Computed values

Task: estimate the HSE06 result for Ga on Sb's site in stibnite Sb2S3 (space group Pnma) (on the 4c site with 5 S neighbours at a mean 2.70 Å, with the pure elements as reservoirs) (remark: a lower state may be missing; not checked against measurements).
Answer: formation energy with Fermi level at valence band top (charge -2) 2.49 eV

Task: estimate the r²SCAN with HSE06 band edges result for a substitutional Ni impurity at the Al site in ordered In0.25Al0.75P (space group #215) (an ordered alloy, in the growth that favours it most, with chemical potentials relative to the elements of -0.66 eV for Ni and -1.19 eV for Al) (remark: not checked against measurements).
Answer: formation energy with Fermi level at valence band top (charge +2) 1.57 eV, formation energy with Fermi level at valence band top (charge +1) 1.67 eV, formation energy with Fermi level at valence band top (charge 0) 1.92 eV, formation energy with Fermi level at valence band top (charge -1) 2.92 eV, formation energy with Fermi level at valence band top (charge -2) 4.99 eV and formation energy with Fermi level in mid gap 1.71 eV

Task: estimate the r²SCAN+rVV10 with HSE06 band edges result for a substitutional Bi impurity at the Ga site in GaSb (in the growth that favours it most, with chemical potentials relative to the elements of -0.03 eV for Bi and -0.42 eV for Ga) (remark: an unsure finite-size correction; not checked against measurements).
Answer: formation energy with Fermi level at valence band top (charge +2) 1.06 eV, formation energy with Fermi level at valence band top (charge +1) 1.10 eV, formation energy with Fermi level at valence band top (charge 0) 1.58 eV, formation energy with Fermi level at valence band top (charge -1) 2.88 eV, formation energy with Fermi level at valence band top (charge -2) 4.09 eV and formation energy with Fermi level in mid gap 1.54 eV

Task: estimate the r²SCAN with HSE06 band edges result for Ag at an interstitial site in ZnSe (in the growth that favours it most, with chemical potentials relative to the elements of 0 eV for Ag) (remark: a lower state may be missing; not checked against measurements).
Answer: formation energy with Fermi level at valence band top (charge +1) 0.38 eV and formation energy with Fermi level in mid gap 1.59 eV

Task: estimate the r²SCAN with HSE06 band edges result for Co at an interstitial site in ordered In0.5Al0.5P (space group #115) (in the growth that favours it most, with chemical potentials relative to the elements of -0.33 eV for Co) (remark: a lower state may be missing; not checked against measurements).
Answer: formation energy with Fermi level at valence band top (charge +2) 0.54 eV, formation energy with Fermi level at valence band top (charge +1) 0.88 eV, formation energy with Fermi level at valence band top (charge 0) 2.41 eV, formation energy with Fermi level at valence band top (charge -1) 4.29 eV and formation energy with Fermi level in mid gap 2.01 eV

Task: estimate the r²SCAN with HSE06 band edges result for a substitutional Te impurity at the S site in ordered ZnSe0.25S0.75 (space group #215) (an ordered alloy, in the growth that favours it most, with chemical potentials relative to the elements of 0 eV for Te and -0.83 eV for S) (remark: not checked against measurements).
Answer: formation energy with Fermi level at valence band top (charge 0) 0.36 eV

Task: estimate the r²SCAN+rVV10 with HSE06 band edges result for a substitutional Fe impurity at the Al site in ordered Ga0.5Al0.5Sb (space group #115) (an ordered alloy, in the growth that favours it most, with chemical potentials relative to the elements of -0.1 eV for Fe and -0.48 eV for Al) (remark: not checked against measurements).
Answer: formation energy with Fermi level at valence band top (charge 0) 1.43 eV, formation energy with Fermi level at valence band top (charge -1) 1.94 eV, formation energy with Fermi level at valence band top (charge -2) 3.21 eV and formation energy with Fermi level in mid gap 1.40 eV

Q: What does r²SCAN with HSE06 band edges give for a substitutional Br impurity at the O site in YAG (Y3Al5O12) (in the growth that favours it most, with chemical potentials relative to the elements of -2.37 eV for Br and -5.5 eV for O) (remark: an unsure finite-size correction; not checked against measurements)?
A: The formation energy with Fermi level at valence band top (charge +5) is -2.47 eV, the formation energy with Fermi level at valence band top (charge +4) is -2.39 eV and the formation energy with Fermi level at valence band top (charge +3) is -1.87 eV.

Q: What does r²SCAN+rVV10 with HSE06 band edges give for Sc on Cd's site in zinc-blende CdTe (space group F-43m) (in the growth that favours it most, with chemical potentials relative to the elements of -2.06 eV for Sc and 0 eV for Cd) (remark: not checked against measurements)?
A: The formation energy with Fermi level at valence band top (charge +1) is -0.25 eV and the formation energy with Fermi level in mid gap is 0.53 eV.

Task: estimate the r²SCAN with HSE06 band edges result for a substitutional Nb impurity at the Al site in ordered Ga0.75Al0.25P (space group #215) (an ordered alloy, in the growth that favours it most, with chemical potentials relative to the elements of -1.22 eV for Nb and -0.5 eV for Al) (remark: not checked against measurements).
Answer: formation energy with Fermi level at valence band top (charge +2) 1.76 eV, formation energy with Fermi level at valence band top (charge +1) 2.00 eV, formation energy with Fermi level at valence band top (charge 0) 2.72 eV, formation energy with Fermi level at valence band top (charge -1) 4.93 eV and formation energy with Fermi level in mid gap 2.72 eV

Q: What does r²SCAN+rVV10 with HSE06 band edges give for K at an interstitial site in AlSb (in the growth that favours it most, with chemical potentials relative to the elements of -0.99 eV for K) (remark: a lower state may be missing; not checked against measurements)?
A: The formation energy with Fermi level at valence band top (charge +1) is 1.45 eV and the formation energy with Fermi level in mid gap is 2.33 eV.

Task: estimate the r²SCAN with HSE06 band edges result for Pd at an interstitial site in rhombohedral YOF (space group #166) (in the growth that favours it most, with chemical potentials relative to the elements of 0 eV for Pd) (remark: a lower state may be missing; an unsure finite-size correction; not checked against measurements).
Answer: formation energy with Fermi level at valence band top (charge +4) -3.31 eV and formation energy with Fermi level at valence band top (charge +3) -2.30 eV